Relaxed structures from a DFT study of Re on Mg's site in MgZn3Se4 (P-43m)

They can include metastable forms and reference structures, such as a clean host or a free molecule. Learned potentials proposed many of the starting structures, and made any amorphous part.

A periodic cell (Mg5ReSe24Zn18, charge -1, atomic moments summing to 3.4 μB), relaxed in r2SCAN:
48
Lattice="-5.7376 -5.7376 5.7376 -5.7376 5.7376 5.7376 -5.7376 0 -11.4751" pbc="T T T"
Se -7.276 -1.535 -9.686
Zn -8.661 0.01 -8.464
Se -7.236 1.503 -7.136
Zn -8.712 -2.954 -5.705
Mg -5.782 -0.025 -5.725
Zn -8.648 2.902 -5.69
Se -10.153 -4.411 -4.34
Se -7.271 -1.507 -4.29
Se -10.04 1.48 -4.224
Zn -11.504 -2.946 -2.915
Zn -8.621 -0.013 -2.868
Zn -2.903 0.033 -2.921
Zn -5.745 2.86 -2.848
Zn -11.458 2.829 -2.719
Se -4.331 -1.457 -1.582
Se -7.218 -4.301 -1.473
Se -10.036 -1.501 -1.504
Se -7.203 1.437 -1.455
Se -12.986 1.411 -1.402
Se -9.977 4.265 -1.393
Zn -8.608 -2.87 -0.039
Mg -11.498 -0.063 0.007
Mg -5.714 -0.049 -0.001
Zn -8.572 2.855 0.035
Se -10.045 -4.241 1.422
Se -7.202 -1.512 1.449
Se -10.019 1.432 1.446
Se -4.221 1.417 1.439
Se -12.973 -1.471 1.521
Se -7.178 4.269 1.465
Zn -5.662 -2.954 2.816
Zn -8.614 -0.049 2.834
Zn -11.519 2.829 2.828
Zn -5.676 2.82 2.822
Zn -14.416 0.023 2.861
Se -7.213 -4.262 4.232
Se -7.175 1.412 4.178
Se -10.022 -1.47 4.28
Se -4.354 -1.49 4.344
Se -4.29 4.266 4.277
Zn -7.818 3.653 4.949
Zn -8.586 -2.876 5.725
Re -6.133 5.394 5.68
Mg -5.803 0.016 5.791
Mg -11.424 0.055 5.796
Se -9.926 1.535 7.141
Se -7.251 -1.478 7.243
Zn -8.711 0.053 8.582

A periodic cell (Mg5ReSe24Zn18, charge -1), relaxed in r2SCAN:
48
Lattice="-5.7376 -5.7376 5.7376 -5.7376 5.7376 5.7376 -5.7376 0 -11.4751" pbc="T T T"
Se -7.322 -1.579 -9.79
Zn -8.634 0.014 -8.497
Se -7.258 1.532 -7.15
Zn -8.687 -2.92 -5.725
Mg -5.801 -0.007 -5.742
Zn -8.686 2.926 -5.696
Se -10.16 -4.398 -4.368
Se -7.258 -1.501 -4.288
Se -10.043 1.469 -4.227
Zn -11.514 -2.912 -2.924
Zn -8.617 -0.012 -2.868
Zn -2.922 0.048 -2.942
Zn -11.454 2.858 -2.757
Zn -5.747 2.858 -2.845
Se -4.298 -1.465 -1.572
Se -7.206 -4.297 -1.486
Se -10.031 -1.505 -1.504
Se -12.987 1.43 -1.426
Se -7.2 1.428 -1.447
Se -9.987 4.282 -1.408
Zn -8.6 -2.875 -0.035
Mg -11.505 -0.055 -0.01
Mg -5.715 -0.09 0.004
Zn -8.582 2.854 0.026
Se -10.058 -4.235 1.409
Se -10.016 1.42 1.437
Se -4.225 1.4 1.426
Se -7.197 -1.55 1.486
Se -12.975 -1.47 1.511
Se -7.191 4.261 1.459
Zn -8.595 -0.038 2.842
Zn -11.482 2.839 2.827
Zn -5.672 2.793 2.803
Zn -5.685 -3.006 2.888
Zn -14.404 0.031 2.851
Se -7.191 1.444 4.191
Se -7.179 -4.422 4.318
Se -9.995 -1.495 4.279
Se -4.343 -1.476 4.332
Se -4.435 4.283 4.346
Zn -7.684 3.8 4.883
Zn -8.556 -2.917 5.715
Mg -11.424 0.027 5.789
Mg -5.824 0.022 5.782
Re -6.022 5.471 5.814
Se -9.966 1.499 7.181
Se -7.286 -1.47 7.254
Zn -8.765 0.028 8.637

A periodic cell (Mg5ReSe24Zn18, charge -1, atomic moments summing to 1.7 μB), relaxed in r2SCAN:
48
Lattice="-5.7376 -5.7376 5.7376 -5.7376 5.7376 5.7376 -5.7376 0 -11.4751" pbc="T T T"
Se -7.335 -1.492 -9.657
Zn -8.692 0.077 -8.409
Se -7.254 1.564 -7.119
Zn -8.726 -2.959 -5.699
Mg -5.804 -0.004 -5.732
Zn -8.69 2.945 -5.68
Se -10.179 -4.434 -4.353
Se -7.279 -1.504 -4.301
Se -10.062 1.496 -4.227
Zn -11.485 -2.935 -2.929
Zn -8.625 -0.008 -2.879
Zn -2.886 0.038 -2.929
Zn -5.746 2.854 -2.852
Zn -11.453 2.867 -2.722
Se -4.32 -1.453 -1.594
Se -7.201 -4.302 -1.485
Se -10.028 -1.499 -1.504
Se -7.205 1.43 -1.457
Se -12.982 1.433 -1.413
Se -9.981 4.286 -1.39
Zn -8.6 -2.88 -0.043
Mg -11.503 -0.059 -0.004
Mg -5.714 -0.072 0
Zn -8.581 2.849 0.027
Se -10.041 -4.245 1.419
Se -10.018 1.421 1.443
Se -4.233 1.422 1.44
Se -7.183 4.269 1.44
Se -12.978 -1.461 1.524
Se -7.191 -1.549 1.462
Zn -8.609 -0.071 2.824
Zn -11.506 2.845 2.817
Zn -5.695 2.828 2.81
Zn -5.66 -2.987 2.852
Zn -14.418 0.04 2.856
Se -7.184 1.401 4.157
Se -7.132 -4.389 4.29
Se -9.99 -1.514 4.279
Se -4.362 -1.484 4.357
Zn -7.789 3.661 4.952
Zn -8.538 -2.929 5.721
Re -6.085 5.306 5.738
Mg -11.401 0.036 5.777
Mg -5.825 0.022 5.787
Se -9.929 1.546 7.126
Se -7.254 -1.485 7.242
Zn -8.7 0.079 8.564
Se -10.07 -1.411 9.989

A periodic cell (Mg11ReSe48Zn36, charge +3, atomic moments summing to 1.7 μB), relaxed in r2SCAN:
96
Lattice="5.7376 11.4751 5.7376 5.7376 5.7376 -11.4751 -5.7376 11.4751 -5.7376" pbc="T T T"
Zn 0.126 14.302 -14.267
Se 1.471 15.765 -12.9
Mg -0.006 11.493 -11.477
Zn 2.856 20.071 -11.457
Zn 2.898 14.347 -11.429
Mg 0.007 17.235 -11.426
Zn 2.782 8.708 -11.348
Se 4.273 10.059 -10.004
Se 1.464 12.953 -10.008
Se -1.462 15.759 -9.987
Se 4.271 15.78 -9.998
Se 1.47 18.698 -9.985
Se 7.223 18.707 -9.987
Se 4.271 21.479 -10.015
Zn -2.79 11.629 -8.68
Zn 8.513 17.11 -8.689
Zn -0.021 8.671 -8.565
Zn 2.858 11.526 -8.573
Zn 5.699 14.346 -8.619
Zn 0.047 14.391 -8.612
Zn 2.867 17.235 -8.589
Zn 5.713 20.079 -8.598
Zn 2.88 22.955 -8.629
Zn 2.793 5.884 -8.53
Zn 5.621 8.7 -8.522
Se 4.273 7.221 -7.165
Se 1.489 10.02 -7.201
Se 7.215 9.991 -7.228
Se -1.424 12.962 -7.202
Se 4.272 12.965 -7.188
Se 1.47 15.779 -7.185
Se 7.168 15.772 -7.2
Se 4.246 18.715 -7.188
Se 1.474 21.521 -7.223
Se 7.219 21.472 -7.205
Se 4.276 24.46 -7.239
Zn 8.529 14.289 -5.866
Zn -2.784 14.439 -5.855
Zn 2.91 2.934 -5.758
Mg -0.003 5.755 -5.743
Zn 2.864 8.651 -5.691
Mg 0.051 11.496 -5.732
Mg 5.755 11.493 -5.747
Zn 2.865 14.374 -5.732
Mg -0.008 17.233 -5.72
Mg 5.69 17.239 -5.735
Zn 2.836 20.117 -5.749
Zn -2.793 8.563 -5.612
Se -4.367 12.86 -4.368
Se 10.101 15.864 -4.365
Se 1.468 7.215 -4.274
Se -1.423 10.026 -4.269
Se 4.29 10.04 -4.268
Se 1.49 12.96 -4.269
Se 7.237 12.987 -4.278
Se -1.489 15.73 -4.261
Se 4.25 15.782 -4.262
Se 7.157 18.709 -4.259
Se 1.46 18.726 -4.237
Se 4.233 21.51 -4.249
Zn 0.126 2.969 -2.954
Zn 2.904 5.79 -2.88
Zn 5.744 8.637 -2.872
Zn 2.885 11.495 -2.872
Zn 0.018 14.332 -2.883
Zn 5.724 14.378 -2.901
Zn 2.844 17.216 -2.856
Zn -0.13 20.029 -2.947
Zn -2.831 5.741 -2.831
Zn 0.046 8.609 -2.841
Zn -2.774 11.363 -2.778
Se 1.472 4.322 -1.466
Se -1.466 7.241 -1.467
Se 4.288 7.229 -1.465
Se 1.477 10.042 -1.468
Se -1.487 12.964 -1.488
Se 4.285 12.976 -1.491
Se 1.459 15.74 -1.465
Se 7.223 15.77 -1.504
Se -1.472 18.658 -1.473
Se 4.236 18.721 -1.462
Se 1.369 21.602 -1.375
Re 0.003 0.017 0.003
Mg 0.003 5.795 0.003
Zn 2.857 8.61 -0.037
Mg 0 11.496 0
Mg 5.736 11.501 -0.044
Zn 2.876 14.34 -0.022
Mg 0.001 17.194 0.002
Se 4.269 10.038 1.435
Se 7.216 12.972 1.419
Se 1.472 7.249 1.471
Se 4.269 15.733 1.482
Se 1.474 18.664 1.475
Zn 2.834 5.74 2.833
Se 4.375 12.864 4.376

A periodic cell (Mg11ReSe48Zn36, charge +1), relaxed in r2SCAN:
96
Lattice="5.7376 11.4751 5.7376 5.7376 5.7376 -11.4751 -5.7376 11.4751 -5.7376" pbc="T T T"
Re 0.005 17.209 -17.205
Zn 0.051 14.348 -14.33
Se 1.47 15.756 -12.929
Zn 2.874 14.349 -11.463
Zn -2.853 14.361 -11.487
Mg -0.003 17.218 -11.46
Zn 2.859 20.073 -11.477
Zn 2.867 8.622 -11.423
Se 4.272 10.03 -10.007
Se 1.462 12.949 -10.012
Se -1.472 15.75 -10.002
Se 4.267 15.761 -10.007
Se 1.463 18.687 -10.003
Se 4.269 21.473 -10.012
Zn 2.865 5.793 -8.59
Zn -0.014 8.623 -8.59
Zn 5.69 8.62 -8.601
Zn -2.853 11.531 -8.609
Zn 2.86 11.493 -8.602
Zn 0.013 14.362 -8.61
Zn 5.723 14.352 -8.614
Zn 2.86 17.219 -8.606
Zn 8.604 17.182 -8.607
Zn 5.729 20.075 -8.601
Zn 2.872 22.95 -8.621
Se 4.27 7.217 -7.19
Se 1.471 10.012 -7.209
Se 7.203 9.988 -7.233
Se -1.452 12.955 -7.204
Se 4.271 12.95 -7.207
Se 1.463 15.76 -7.197
Se 7.195 15.758 -7.204
Se 4.255 18.692 -7.198
Se 1.469 21.494 -7.217
Se 7.223 21.461 -7.195
Se 4.279 24.441 -7.233
Zn -2.864 14.358 -5.784
Zn 8.606 14.353 -5.782
Zn -2.856 8.61 -5.684
Zn 2.864 8.625 -5.724
Mg 0.014 11.481 -5.74
Mg 5.754 11.482 -5.75
Zn 2.867 14.348 -5.745
Mg -0.012 17.22 -5.72
Mg 5.722 17.224 -5.734
Zn 2.849 20.09 -5.738
Mg 5.731 22.95 -5.741
Se 1.463 7.212 -4.274
Se -1.454 10.018 -4.266
Se 4.278 10.022 -4.274
Se -4.346 12.88 -4.345
Se 1.472 12.95 -4.275
Se 7.233 12.971 -4.285
Se -1.495 15.725 -4.272
Se 4.258 15.756 -4.268
Se 10.081 15.825 -4.333
Se 7.191 18.694 -4.261
Se 1.452 18.709 -4.241
Se 4.243 21.494 -4.25
Zn 0.052 2.884 -2.871
Zn -2.853 5.728 -2.852
Zn 2.874 5.757 -2.876
Zn 0.013 8.613 -2.862
Zn 5.73 8.61 -2.871
Zn -2.864 11.439 -2.863
Zn 2.869 11.482 -2.878
Zn -0.002 14.335 -2.879
Zn 5.736 14.353 -2.887
Zn 2.854 17.211 -2.864
Zn -0.045 20.091 -2.868
Se 1.469 4.293 -1.466
Se -1.469 7.222 -1.469
Se 4.269 7.214 -1.466
Se 1.469 10.024 -1.469
Se -1.49 12.941 -1.49
Se 4.277 12.954 -1.482
Se 1.462 15.735 -1.468
Se 7.225 15.756 -1.493
Se -1.471 18.674 -1.47
Se 4.241 18.703 -1.457
Se 1.403 21.563 -1.393
Mg 0 5.765 0
Zn 2.861 8.615 -0.013
Mg 0.001 11.494 0.002
Mg 5.74 11.487 -0.015
Zn 2.874 14.338 -0.008
Mg 0.001 17.206 0.001
Mg 5.734 17.213 -0.006
Se 1.467 7.226 1.467
Se 4.27 10.021 1.459
Se 1.49 12.947 1.491
Se 7.214 12.956 1.454
Se 4.28 15.723 1.485
Se 1.475 18.67 1.476
Zn 2.853 5.74 2.853
Se 4.354 12.877 4.354

A periodic cell (Mg11ReSe48Zn36, charge -1, atomic moments summing to 3.4 μB), relaxed in r2SCAN:
96
Lattice="5.7376 11.4751 5.7376 5.7376 5.7376 -11.4751 -5.7376 11.4751 -5.7376" pbc="T T T"
Se 1.346 18.554 -15.844
Zn 2.81 17.24 -14.374
Zn 0.043 14.317 -14.212
Se 4.265 12.936 -12.93
Se 1.513 15.753 -12.882
Mg 5.733 11.455 -11.472
Mg -0.001 17.213 -11.458
Zn 2.868 20.101 -11.486
Mg 5.724 22.975 -11.465
Mg -0.004 11.447 -11.442
Zn 2.886 14.333 -11.438
Se 4.269 9.984 -10.003
Se 1.475 12.922 -9.987
Se -1.468 15.741 -9.992
Se 4.283 15.741 -10.002
Se 1.479 18.688 -10.002
Se 4.253 21.499 -10.003
Se 7.194 24.43 -9.978
Zn 2.8 23.021 -8.653
Zn 5.76 8.543 -8.645
Zn 2.882 11.447 -8.588
Zn -0.007 14.328 -8.597
Zn 5.737 14.308 -8.622
Zn 2.876 17.208 -8.609
Zn 0.014 20.092 -8.596
Zn 5.724 20.099 -8.623
Zn 8.589 22.945 -8.594
Zn 2.84 5.776 -8.473
Se 7.176 15.771 -7.296
Se 1.461 10 -7.188
Se 7.192 9.993 -7.226
Se -1.473 12.928 -7.2
Se 4.287 12.916 -7.196
Se 1.478 15.73 -7.214
Se 4.302 18.662 -7.213
Se 1.487 21.485 -7.207
Se 7.199 21.472 -7.194
Se 4.276 7.253 -7.142
Se 4.26 24.379 -7.146
Zn 9.406 15.119 -6.503
Re 11.109 16.875 -5.802
Zn 2.89 20.07 -5.774
Zn 2.862 2.861 -5.722
Mg -0.017 5.743 -5.704
Zn 2.878 8.643 -5.69
Mg -0.01 11.469 -5.724
Mg 5.821 11.522 -5.671
Zn -2.94 14.26 -5.714
Zn 2.893 14.337 -5.743
Mg -0.009 17.18 -5.744
Mg 5.776 17.186 -5.729
Zn 8.601 20.06 -5.724
Se -1.485 10.01 -4.253
Se 1.474 12.943 -4.272
Se 7.295 13.025 -4.323
Se -1.496 15.699 -4.303
Se 4.296 15.72 -4.265
Se 1.515 18.642 -4.329
Se 4.262 21.452 -4.253
Se 1.464 7.217 -4.247
Se 4.288 10.034 -4.246
Se 7.213 18.669 -4.236
Se 9.952 15.691 -3.961
Zn 0.005 2.872 -2.876
Zn 2.866 5.731 -2.853
Zn -0.011 8.619 -2.851
Zn 2.885 11.494 -2.852
Zn -0.008 14.345 -2.881
Zn 5.813 14.265 -2.915
Zn -2.872 17.182 -2.893
Zn 2.891 17.188 -2.889
Zn 0.066 20.039 -2.921
Zn 5.732 20.063 -2.852
Zn 2.864 22.94 -2.861
Se -1.42 18.631 -1.567
Se 1.467 4.256 -1.462
Se 4.277 7.202 -1.468
Se 1.47 10.015 -1.465
Se -1.487 12.949 -1.491
Se 4.278 12.959 -1.462
Se 1.452 15.764 -1.484
Se 4.256 18.671 -1.454
Se 1.466 21.477 -1.474
Se 7.164 15.73 -1.41
Zn 2.889 8.621 0.002
Mg -0.018 11.484 -0.018
Mg 5.742 11.471 -0.014
Zn 2.863 14.366 -0.033
Zn 2.847 20.085 0.013
Se 1.478 7.197 1.443
Se 1.445 12.988 1.416
Se 4.284 10.007 1.465
Se 7.2 12.929 1.478
Se 4.247 15.745 1.482
Zn 2.844 11.52 2.818
Se 4.264 12.958 4.251

A periodic cell (Mg11ReSe48Zn36, atomic moments summing to 4.1 μB), relaxed in r2SCAN:
96
Lattice="5.7376 11.4751 5.7376 5.7376 5.7376 -11.4751 -5.7376 11.4751 -5.7376" pbc="T T T"
Zn 0 14.34 -14.339
Se 1.465 15.747 -12.946
Zn 2.863 8.614 -11.472
Mg 0 11.478 -11.472
Zn 2.864 14.347 -11.478
Mg 0.001 17.215 -11.472
Zn 2.866 20.085 -11.474
Se 4.27 10.008 -10.009
Se 1.47 12.948 -10.005
Se -1.47 15.745 -10.004
Se 4.268 15.745 -10.009
Se 1.47 18.685 -10.005
Se 4.268 21.486 -10.008
Zn 2.865 5.741 -8.606
Zn 0.004 8.602 -8.608
Zn 5.73 8.613 -8.601
Zn -2.869 11.478 -8.61
Zn 2.869 11.472 -8.61
Zn -0.003 14.34 -8.605
Zn 5.734 14.346 -8.606
Zn 2.869 17.21 -8.61
Zn 5.731 20.084 -8.608
Zn 2.867 22.946 -8.608
Se 4.272 7.204 -7.208
Se 1.471 10.007 -7.207
Se 7.208 10.012 -7.204
Se -1.47 12.942 -7.203
Se 4.269 12.943 -7.207
Se 1.47 15.743 -7.209
Se 7.206 15.747 -7.205
Se 4.27 18.679 -7.208
Se 1.47 21.48 -7.207
Se 7.202 21.486 -7.21
Se 4.264 24.417 -7.203
Zn 2.867 2.865 -5.734
Mg 0.004 5.74 -5.737
Zn -2.864 8.603 -5.738
Zn 2.87 8.603 -5.74
Mg 0.003 11.477 -5.736
Mg 5.737 11.477 -5.733
Zn 2.869 14.342 -5.739
Zn 8.599 14.341 -5.743
Zn -2.864 14.351 -5.745
Mg 0.004 17.215 -5.738
Mg 5.739 17.214 -5.735
Zn 2.872 20.079 -5.742
Se 1.47 7.21 -4.268
Se -1.471 10.009 -4.273
Se 4.267 10.006 -4.267
Se 1.47 12.948 -4.268
Se 7.205 12.946 -4.264
Se -4.256 12.957 -4.256
Se -1.466 15.749 -4.267
Se 4.269 15.743 -4.268
Se 10.002 15.741 -4.266
Se 1.474 18.684 -4.271
Se 7.21 18.683 -4.272
Se 4.271 21.479 -4.268
Zn 0.003 2.876 -2.874
Zn 2.864 5.735 -2.868
Zn -0.002 8.608 -2.873
Zn 5.736 8.604 -2.868
Zn -2.863 11.466 -2.862
Zn 2.864 11.472 -2.869
Zn 0.001 14.347 -2.871
Zn 5.734 14.341 -2.865
Zn -2.867 17.213 -2.866
Zn 2.867 17.209 -2.871
Zn -0.005 20.078 -2.876
Se 1.466 4.27 -1.467
Se -1.469 7.21 -1.469
Se 4.268 7.205 -1.468
Se 1.466 10.007 -1.469
Se 4.267 12.942 -1.467
Se -1.466 12.951 -1.466
Se 1.467 15.748 -1.47
Se 7.208 15.741 -1.467
Se -1.466 18.686 -1.465
Se 4.272 18.679 -1.473
Se 1.472 21.479 -1.474
Re 0.003 0.015 0.003
Mg 0.002 5.743 0.002
Zn 2.869 8.609 -0.003
Mg 0.002 11.48 0.003
Mg 5.74 11.477 0.001
Zn 2.867 14.347 -0.006
Mg 0.003 17.218 0.003
Se 1.472 7.212 1.472
Se 4.27 10.009 1.469
Se 7.203 12.945 1.473
Se 1.469 12.953 1.469
Se 4.266 15.748 1.465
Se 1.47 18.689 1.469
Zn 2.864 11.466 2.864
Zn 2.868 17.212 2.868
Se 4.261 12.953 4.261

A periodic cell (Mg11ReSe48Zn36, charge +2, atomic moments summing to 0.9 μB), relaxed in r2SCAN:
96
Lattice="5.7376 11.4751 5.7376 5.7376 5.7376 -11.4751 -5.7376 11.4751 -5.7376" pbc="T T T"
Re 0.002 17.206 -17.208
Zn 0.075 14.314 -14.313
Se 1.463 15.752 -12.925
Zn -2.83 14.374 -11.489
Zn 2.855 20.069 -11.47
Zn 2.826 8.652 -11.393
Zn 2.882 14.352 -11.448
Mg -0.004 17.218 -11.447
Se 4.269 10.037 -10.011
Se 1.466 12.947 -10.01
Se -1.47 15.752 -9.99
Se 4.266 15.77 -10.004
Se 1.461 18.687 -10
Se 4.272 21.465 -10.011
Se 7.213 24.392 -9.998
Zn -2.824 11.572 -8.656
Zn 2.819 5.833 -8.561
Zn -0.015 8.636 -8.567
Zn 5.654 8.648 -8.572
Zn 2.867 11.506 -8.589
Zn 0.03 14.371 -8.611
Zn 5.714 14.352 -8.619
Zn 8.559 17.144 -8.65
Zn 2.857 17.223 -8.6
Zn 5.725 20.073 -8.593
Zn 2.877 22.942 -8.624
Se 4.265 7.211 -7.184
Se 1.483 10.014 -7.206
Se 7.202 9.982 -7.236
Se -1.447 12.949 -7.209
Se 4.276 12.956 -7.202
Se 1.465 15.762 -7.193
Se 7.184 15.767 -7.204
Se 4.248 18.7 -7.192
Se 1.47 21.497 -7.221
Se 7.222 21.466 -7.195
Se 4.281 24.438 -7.235
Zn 8.564 14.314 -5.825
Zn -2.835 14.385 -5.82
Zn -2.839 8.576 -5.66
Zn 2.862 8.633 -5.707
Mg 0.026 11.48 -5.741
Mg 5.754 11.481 -5.75
Zn 2.864 14.349 -5.744
Mg -0.012 17.219 -5.72
Mg 5.703 17.228 -5.734
Zn 2.838 20.096 -5.741
Mg 5.731 22.951 -5.735
Se -4.365 12.88 -4.365
Se 10.086 15.82 -4.356
Se 1.464 7.209 -4.271
Se -1.451 10.015 -4.274
Se 4.281 10.024 -4.272
Se 1.474 12.949 -4.276
Se 7.235 12.97 -4.283
Se -1.498 15.72 -4.272
Se 4.253 15.76 -4.267
Se 7.173 18.698 -4.259
Se 1.453 18.708 -4.237
Se 4.238 21.49 -4.244
Zn 0.082 2.914 -2.91
Zn 2.884 5.769 -2.869
Zn 0.025 8.615 -2.856
Zn 5.73 8.611 -2.872
Zn 2.874 11.485 -2.88
Zn 0.004 14.331 -2.882
Zn 5.732 14.36 -2.897
Zn 2.85 17.204 -2.859
Zn -0.09 20.053 -2.909
Zn -2.836 5.735 -2.834
Zn -2.823 11.395 -2.821
Se 1.464 4.299 -1.467
Se -1.465 7.235 -1.464
Se 4.272 7.218 -1.461
Se 1.47 10.032 -1.471
Se -1.494 12.944 -1.493
Se 4.282 12.962 -1.488
Se 1.463 15.727 -1.464
Se 7.23 15.753 -1.497
Se -1.473 18.659 -1.473
Se 4.239 18.7 -1.455
Se 1.381 21.56 -1.385
Mg 0.001 5.778 0.002
Zn 2.855 8.615 -0.023
Mg 0.002 11.496 0.003
Mg 5.74 11.49 -0.033
Zn 2.881 14.335 -0.011
Mg 0 17.189 0.001
Mg 5.739 17.213 -0.005
Se 4.269 10.03 1.448
Se 7.215 12.961 1.436
Se 1.468 7.234 1.468
Se 1.493 12.955 1.494
Se 4.279 15.728 1.487
Zn 2.842 5.736 2.842
Se 4.372 12.882 4.373

A periodic cell (Mg5ReSe24Zn18, charge -1, atomic moments summing to 3.2 μB), relaxed in r2SCAN:
48
Lattice="-5.7376 -5.7376 5.7376 -5.7376 5.7376 5.7376 -5.7376 0 -11.4751" pbc="T T T"
Se -7.19 1.421 -7.257
Zn -8.629 -2.934 -5.756
Mg -5.731 -0.032 -5.785
Zn -8.614 2.831 -5.811
Se -10.005 -4.331 -4.309
Se -7.202 -1.489 -4.306
Se -10.009 1.441 -4.303
Zn -11.443 -2.929 -2.926
Zn -8.607 -0.023 -2.905
Zn -2.853 -0.031 -2.894
Zn -11.512 2.848 -2.918
Zn -5.734 2.849 -2.904
Se -7.205 -4.294 -1.489
Se -10.007 -1.484 -1.495
Se -4.258 -1.507 -1.499
Se -12.954 1.419 -1.498
Se -7.199 1.443 -1.498
Se -10.005 4.23 -1.51
Zn -8.607 -2.882 -0.028
Mg -11.489 -0.03 -0.027
Mg -5.724 -0.035 -0.036
Zn -8.606 2.849 -0.031
Se -10.008 -4.297 1.43
Se -12.952 -1.511 1.432
Se -7.202 -1.486 1.436
Se -10.014 1.446 1.437
Se -4.254 1.423 1.423
Se -7.201 4.225 1.448
Zn -2.848 -0.056 2.816
Zn -14.347 -0.03 2.825
Zn -8.605 -0.022 2.841
Zn -11.479 2.853 2.845
Zn -5.756 -2.934 2.863
Zn -5.699 2.829 2.852
Se -7.203 -4.327 4.241
Se -10.015 -1.485 4.24
Se -4.268 -1.511 4.236
Se -7.205 1.439 4.242
Se -4.278 4.24 4.25
Zn -8.582 -2.924 5.682
Mg -11.481 -0.029 5.723
Mg -5.732 -0.042 5.703
Zn -8.591 2.845 5.743
Re -5.729 5.716 5.693
Se -7.194 -1.516 7.166
Se -10.011 1.421 7.189
Se -7.186 4.255 7.152
Zn -8.615 -0.072 8.584

A periodic cell (Mg5ReSe24Zn18, charge +3, net moment 2 μB), relaxed in HSE06:
48
Lattice="-5.7376 -5.7376 5.7376 -5.7376 5.7376 5.7376 -5.7376 0 -11.4751" pbc="T T T"
Se -7.225 1.496 -7.161
Zn -8.513 -2.792 -5.848
Mg -5.754 0.01 -5.678
Zn -8.55 2.828 -5.59
Se -10.109 -4.352 -4.374
Se -7.23 -1.499 -4.266
Se -10.012 1.433 -4.275
Se -12.964 -1.448 -4.246
Zn -2.964 -0.131 -2.953
Zn -8.593 -0.021 -2.853
Zn -11.573 -2.793 -2.78
Zn -11.325 2.833 -2.817
Zn -5.734 2.834 -2.842
Se -7.219 -4.274 -1.506
Se -9.985 -1.516 -1.487
Se -4.326 -1.455 -1.462
Se -12.895 1.495 -1.495
Se -7.221 1.461 -1.47
Se -10.02 4.305 -1.429
Zn -8.604 -2.921 -0.004
Mg -11.413 -0.002 -0.027
Mg -5.798 -0.002 0.02
Zn -8.604 2.848 -0.004
Se -1.366 -1.344 1.362
Se -7.19 4.304 1.424
Se -9.99 -4.274 1.499
Se -12.884 -1.455 1.455
Se -7.224 -1.517 1.481
Se -9.987 1.46 1.462
Se -4.316 1.493 1.488
Zn -5.636 -2.793 2.772
Zn -8.616 -0.021 2.846
Zn -11.474 2.833 2.833
Zn -5.883 2.833 2.809
Zn -14.245 -0.132 2.946
Zn -2.93 0.137 2.931
Se -4.245 -1.451 4.239
Se -9.981 -1.497 4.259
Se -7.197 1.433 4.268
Se -7.102 -4.352 4.369
Zn -8.659 2.828 5.582
Re -5.741 -5.707 5.739
Mg -11.456 0.01 5.674
Mg -5.735 -0.016 5.734
Zn -8.698 -2.791 5.841
Se -9.983 1.496 7.157
Zn -8.538 0.138 8.535
Se -10.113 -1.337 10.113

A periodic cell (Mg5ReSe24Zn18, charge +1), relaxed in HSE06:
48
Lattice="-5.7376 -5.7376 5.7376 -5.7376 5.7376 5.7376 -5.7376 0 -11.4751" pbc="T T T"
Zn -8.609 0.054 -8.599
Se -7.218 1.491 -7.183
Zn -8.595 -2.859 -5.782
Mg -5.748 0.006 -5.714
Zn -8.609 2.88 -5.691
Se -10.081 -4.34 -4.354
Se -12.955 -1.454 -4.255
Se -7.224 -1.487 -4.28
Se -10.01 1.456 -4.276
Zn -11.506 -2.865 -2.862
Zn -8.601 -0.01 -2.865
Zn -2.878 -0.044 -2.875
Zn -11.423 2.882 -2.876
Zn -5.731 2.853 -2.858
Se -7.218 -4.282 -1.495
Se -10.004 -1.497 -1.485
Se -4.296 -1.459 -1.466
Se -12.923 1.493 -1.494
Se -7.204 1.458 -1.463
Se -10.015 4.289 -1.453
Se -15.816 -1.375 -1.395
Zn -8.605 -2.892 -0.005
Mg -11.459 0.001 -0.029
Mg -5.752 0.001 0.023
Zn -8.605 2.861 -0.004
Se -1.397 -1.381 1.393
Se -7.194 4.288 1.447
Se -9.99 -4.282 1.488
Se -12.915 -1.46 1.459
Se -7.206 -1.497 1.479
Se -10.005 1.458 1.457
Se -4.288 1.493 1.488
Zn -5.701 -2.86 2.853
Zn -14.33 -0.045 2.868
Zn -8.61 -0.01 2.859
Zn -11.477 2.853 2.85
Zn -5.785 2.884 2.871
Se -7.127 -4.337 4.344
Se -9.986 -1.488 4.274
Se -4.256 -1.452 4.25
Se -7.2 1.456 4.27
Re -5.74 -5.73 5.736
Mg -11.462 0.006 5.709
Mg -5.738 -0.006 5.736
Zn -8.602 2.879 5.682
Zn -8.613 -2.862 5.773
Se -9.991 1.492 7.177
Zn -8.6 0.055 8.591

A periodic cell (Mg5ReSe24Zn18, charge -1, net moment 4 μB), relaxed in HSE06 with forces of up to 0.12 eV/Å left:
48
Lattice="-5.7376 -5.7376 5.7376 -5.7376 5.7376 5.7376 -5.7376 0 -11.4751" pbc="T T T"
Se -7.281 -1.541 -9.694
Zn -8.659 0.018 -8.469
Se -7.231 1.504 -7.133
Zn -8.716 -2.95 -5.706
Mg -5.785 -0.023 -5.721
Zn -8.649 2.902 -5.688
Se -10.158 -4.415 -4.347
Se -7.268 -1.508 -4.291
Se -10.045 1.472 -4.231
Zn -11.501 -2.941 -2.917
Zn -8.625 -0.016 -2.871
Zn -2.9 0.034 -2.923
Zn -5.75 2.859 -2.846
Zn -11.457 2.825 -2.723
Se -4.34 -1.449 -1.578
Se -7.214 -4.307 -1.474
Se -10.041 -1.498 -1.501
Se -7.201 1.427 -1.452
Se -12.985 1.409 -1.399
Se -9.987 4.266 -1.386
Zn -8.605 -2.866 -0.041
Mg -11.498 -0.062 0.004
Mg -5.717 -0.048 0.006
Zn -8.569 2.853 0.033
Se -10.046 -4.239 1.42
Se -10.019 1.425 1.437
Se -4.22 1.418 1.431
Se -12.967 -1.465 1.515
Se -7.199 -1.511 1.455
Se -7.171 4.267 1.467
Zn -5.654 -2.954 2.815
Zn -8.619 -0.047 2.837
Zn -11.513 2.822 2.823
Zn -5.671 2.816 2.827
Zn -14.421 0.018 2.859
Se -7.208 -4.266 4.234
Se -7.171 1.404 4.184
Se -10.029 -1.468 4.284
Se -4.355 -1.479 4.344
Se -4.292 4.268 4.281
Zn -7.842 3.632 4.97
Zn -8.579 -2.871 5.724
Re -6.122 5.403 5.681
Mg -5.803 0.012 5.794
Mg -11.422 0.056 5.801
Se -9.914 1.547 7.118
Se -7.249 -1.47 7.246
Zn -8.714 0.06 8.579
